First-principles data

Q: What does DFT (PBEsol) give for the RbPbI3(010) surface (Pnma) (4.7 Å thick layer)?
A: The electron affinity χ is 2.93 eV.

Task: estimate the DFT (PBE) result for the ScTlSe2(11-20) surface (R-3m) (3.9 Å thick layer).
Answer: electron affinity χ 3.33 eV

Q: What does DFT (PBE) give for the BaTaSbO6(11-20) surface (P312) (8.1 Å thick layer)?
A: The electron affinity χ is 4.83 eV.

Task: estimate the HSE06@PBE result for the SnSiO4(010) surface (Cmmm) (12.9 Å thick layer).
Answer: electron affinity χ 5.35 eV